formula; space group; system; theory; ionization potential (IP) [eV]
strontium germanate (SrGeO3); P2_1/c; (001) face, outermost layer SrO, subsurface O, from the bulk band edges; r2SCAN meta-GGA; 5.63